First-principles data

PET-OMat-S (machine-learned potential) run on FeCo₄ in R-3m finished: second-order elastic constant C44 = 46.94 GPa, isotropic Poisson ratio (VRH) = 0.335, isotropic aggregate V_P = 5.353 km s⁻¹, polycrystalline transverse sound velocity = 2.669 km s⁻¹, elastic Debye temperature θ_D = 400.4 K
MACE-MPA-0 (machine-learned potential) run on Zr4SnPN2 in P-6m2 finished: second-order elastic constant C44 = 102.9 GPa, isotropic Poisson ratio (VRH) = 0.281, isotropic aggregate V_P = 6.398 km s⁻¹, polycrystalline transverse sound velocity = 3.529 km s⁻¹, elastic Debye temperature θ_D = 461.7 K
PET-MAD-S 1.6 (machine-learned potential) run on BaCdOPo in P6₃mc finished: second-order elastic constant C44 = 20.70 GPa, isotropic Poisson ratio (VRH) = 0.303, isotropic aggregate V_P = 3.222 km s⁻¹, polycrystalline transverse sound velocity = 1.712 km s⁻¹, elastic Debye temperature θ_D = 185.3 K
PET-OMAD-S (machine-learned potential) run on CuNb₂Sb₃ in P-4m2 finished: second-order elastic constant C44 = 77.64 GPa, isotropic Poisson ratio (VRH) = 0.266, isotropic aggregate V_P = 4.978 km s⁻¹, polycrystalline transverse sound velocity = 2.812 km s⁻¹, elastic Debye temperature θ_D = 347.2 K
PET-MAD-S 1.6 (machine-learned potential) run on CdGa₂SnAs₄ in I-42m finished: second-order elastic constant C44 = 40.21 GPa, isotropic Poisson ratio (VRH) = 0.276, isotropic aggregate V_P = 4.241 km s⁻¹, polycrystalline transverse sound velocity = 2.358 km s⁻¹, elastic Debye temperature θ_D = 265.5 K
MACE-MPA-0 (machine-learned potential) run on B₄Al₃Sb₄As₃ in R3m finished: second-order elastic constant C44 = 31.87 GPa, isotropic Poisson ratio (VRH) = 0.320, empirical Vickers hardness estimate = 5.189 GPa, isotropic aggregate V_P = 5.192 km s⁻¹, polycrystalline transverse sound velocity = 2.672 km s⁻¹, elastic Debye temperature θ_D = 325.0 K
MACE-MPA-0 (machine-learned potential) run on K₂CsNbO₄ in I-4 finished: second-order elastic constant C44 = 7.01 GPa, isotropic Poisson ratio (VRH) = 0.373, isotropic aggregate V_P = 3.548 km s⁻¹, polycrystalline transverse sound velocity = 1.597 km s⁻¹, elastic Debye temperature θ_D = 185.2 K
SevenNet-l3i5 (machine-learned potential) run on LaTiPd2Zn in I-4m2 finished: second-order elastic constant C44 = 14.86 GPa, isotropic Poisson ratio (VRH) = 0.416, isotropic aggregate V_P = 3.973 km s⁻¹, polycrystalline transverse sound velocity = 1.507 km s⁻¹, elastic Debye temperature θ_D = 186.9 K